Calculated properties

According to PBE, TiIrO<sub>4</sub> (010) in #14 (slab thickness = 9.7 Å) has a N(E) within ~0.2 eV of E<sub>F</sub> of 0.372 states/eV per atom. According to r2SCAN+rVV10, Ti<sub>4</sub>CrFe<sub>2</sub>Ni (11-20) in #160 (slab thickness = 6.3 Å) (remark: doubtful) has a N(E) within ~0.2 eV of E<sub>F</sub> of 1.099 states/eV per atom. According to r²SCAN, NbWCN (11-20) in #156 (slab thickness = 5.8 Å) has a N(E) within ~0.2 eV of E<sub>F</sub> of 0.593 states/eV per atom. According to PBEsol, iron monoantimonide (11-20) in #194 (slab thickness = 8.0 Å) has a N(E) within ~0.2 eV of E<sub>F</sub> of 1.363 states/eV per atom, a spin polarisation near the Fermi level of -63.43 % and a largest local magnetic moment (spin contribution) of 2.330 μ_B. According to PBEsol, a (101) thin film of titanium(II) hydride (~8 Å thick, outermost H replaced by O) (remark: doubtful) has a N(E) within ~0.2 eV of E<sub>F</sub> of 0.334 states/eV per atom. According to PBE, HfWN<sub>2</sub> in #187 has a N(E) within ~0.2 eV of E<sub>F</sub> of 0.413 states/eV per atom and an average Fermi velocity of 6.005 10⁵ m/s. At the PBE level, Nb<sub>2</sub>WMo<sub>2</sub> (010) in #42 (slab thickness = 6.8 Å) shows a N(E) within ~0.2 eV of E<sub>F</sub> of 1.012 states/eV per atom. At the r2SCAN+rVV10 level, the (110) surface of TiZrCN in P4/mmm (9.0 Å film) shows a N(E) within ~0.2 eV of E<sub>F</sub> of 0.260 states/eV per atom. At the LDA level, InGaPSb in P3m1 shows a N(E) within ~0.2 eV of E<sub>F</sub> of 0.173 states/eV per atom and an average Fermi velocity of 3.609 10⁵ m/s. According to PBEsol, hcp Ag in P63/mmc has a N(E) within ~0.2 eV of E<sub>F</sub> of 0.281 states/eV per atom and an average Fermi velocity of 13.29 10⁵ m/s. At the PBEsol level, Ti<sub>2</sub>NbCN<sub>2</sub> in #164 shows a N(E) within ~0.2 eV of E<sub>F</sub> of 0.373 states/eV per atom. According to PBE+D3(BJ), Sn<sub>4</sub>As<sub>3</sub> (10-11) in #166 (slab thickness = 10.6 Å) has a N(E) within ~0.2 eV of E<sub>F</sub> of 0.368 states/eV per atom. According to r2SCAN+D3(BJ)-ATM, CuZnO<sub>2</sub> in #51 has a N(E) within ~0.2 eV of E<sub>F</sub> of 0.368 states/eV per atom. At the PBE level, MgZr<sub>2</sub>TiBi<sub>2</sub> (100) in #71 (slab thickness = 8.3 Å) shows a N(E) within ~0.2 eV of E<sub>F</sub> of 0.927 states/eV per atom. At the WC level, NbMo (100) in #10 (slab thickness = 9.3 Å) shows a N(E) within ~0.2 eV of E<sub>F</sub> of 0.681 states/eV per atom. At the LDA level, a free-standing 2D crystal of CdI2-type vanadium(IV) telluride (1 layer thick) shows a N(E) within ~0.2 eV of E<sub>F</sub> of 0.732 states/eV per atom, a spin polarisation near the Fermi level of -15.03 % and a largest local magnetic moment (spin contribution) of 0.657 μ_B.